Calculated properties

crystal & method & density of states within about 0.2 eV of the Fermi level [states/eV per atom] & mean Fermi velocity [10⁵ m/s] & spin polarisation near the Fermi level [%] & largest spin moment on one atom [μB] \\
\hline
full-Heusler HfCo$_{2}$Ga & DFT (r2SCAN) & 0.327 & 4.413 & 75.86 & 0.754 \\